Computed values

cubic Ra3BiI3 [No. 221] by r2SCAN+rVV10 => modulus of elasticity in shear 11 GPa, elastic modulus 29 GPa
tetragonal Ag6SiO4(SO4) [No. 141] by r2SCAN => K0 86 GPa
Bi6MoO9Cl6 [C2/m], gap: HSE06, wavelength: 589, thickness: 500 by an independent-particle absorption spectrum with spin-orbit coupling (r2SCAN, with HSE06's shift) => theoretical SOC-included offset of the absorption edge above Eg 0.49 eV, n(589 nm) with SOC 2.47, Δn (589 nm, with SOC) 0.118
rhombohedral NiIr3Si3As [No. 146], without spin polarization by r2SCAN => volume per atom 14 Å^3/atom
monoclinic Bi5Ge2O12 [No. 12] by r2SCAN => ΔEf -1.4 eV per atom
tetragonal HgInGaSnP4 [No. 82] by r2SCAN+rVV10 => K0 74 GPa
monoclinic CsCu7 [No. 12], (001) face by r2SCAN+rVV10 => work function φ 2.0 eV
monoclinic LiAlP2S6 [No. 5] by G₀W₀@r2SCAN => bandgap calculated with G0W0 4.30 eV
Zn2SnSiAs4 [I-4] by HSE06 => theoretical energy gap 1.4 eV
monoclinic titanium triselenide (TiSe3) [No. 11] by rev-vdW-DF2 => ΔEf -0.9 eV per atom
ilmenite-type NiMnO3 [R-3], (0001) surface by r2SCAN => E_vac − E_VBM 5.4 eV
trigonal ordered Ba0.5Sr0.5MnO3 [No. 157], (11-21) face by r2SCAN => E_surf 1.2 J m-2
tetragonal CsK4Zr8W52Bi8 [No. 123] by r2SCAN+rVV10 (remark: the magnetic order is undecided) => magnetic moment 0.0 μ_B/atom
orthorhombic PtSeCl [No. 59] by rev-vdW-DF2 => exfoliation energy per unit area 17.7 meV/Å^2
NaCl-type yttrium monobismuthide by r2SCAN => volume per atom 32 Å^3/atom
monoclinic CuZn2GaTe4 [No. 7] by r2SCAN => magnetic moment 0.0 μ_B/atom
triclinic Na7SrAl8O15N [No. 1], (10-1) face by r2SCAN => E_surf 1.4 J m-2
orthorhombic Zr8Si8Sb3AsTe4 [No. 35] by r2SCAN => K0 100 GPa
orthorhombic magnesium orthogermanate (Mg2GeO4) [No. 74] by r2SCAN => ρ_calc 4.26 g/cm³, cohesive energy of the solid 5.18 eV per atom; vs expt.: Mg2GeO4 (olivine, Pnma): density = 4.029 g/cm³ (single crystal, 298 K)
tetragonal ordered Ta0.4Nb0.6Re [No. 123] by r2SCAN => modulus of elasticity in shear 150 GPa, elastic modulus 383 GPa
cubic ReTcO6 [No. 225] by r2SCAN => volume per atom 13 Å^3/atom
Ba2ZnNiO5 [Amm2] by r2SCAN => volume per atom 15 Å^3/atom
rhombohedral B5O6Cl3 [No. 167] by HSE06 => theoretical energy gap 6.0 eV
Pa3Si5Se2 [I4/mmm] by r2SCAN => volume per atom 20 Å^3/atom